Calculated properties

According to transition-state theory on RPBE with r²SCAN+rVV10's prefactor, a single Cu adatom on Cu(111) with Ga in a quarter of its top layer (remark: not checked against measurements; the added element's arrangement is assumed; only a scale, as the barrier is under 3 kT) has a rate per path of hopping in the easiest direction (400 °C) of 1.4e+11 s⁻¹.
At the transition-state theory on r²SCAN+rVV10 level, a single Cu adatom on Ru(0001) under 3% of biaxial compression (remark: not checked against measurements; only a scale, as the barrier is under 3 kT) shows a rate per path of hopping in the easiest direction (250 °C) of 1.8e+11 s⁻¹ and a rate per path of hopping in the easiest direction (400 °C) of 3e+11 s⁻¹.
At the transition-state theory on RPBE with r²SCAN+rVV10's prefactor level, a single Cu adatom on Mo(110) with Mg in a quarter of its top layer (remark: not checked against measurements; the added element's arrangement is assumed) shows a rate per path of hopping in the easiest direction (25 °C) of 610 s⁻¹, a rate per path of hopping in the easiest direction (100 °C) of 59000 s⁻¹, a rate per path of hopping in the easiest direction (250 °C) of 1.1e+07 s⁻¹ and a rate per path of hopping in the easiest direction (400 °C) of 1.9e+08 s⁻¹.